DFT results

Compound, Symmetry, System, Theory, Surface formation energy [J m-2]
YScInN3, C2/m, "(100) surface, 14.7 Å film", PBEsol, 2.39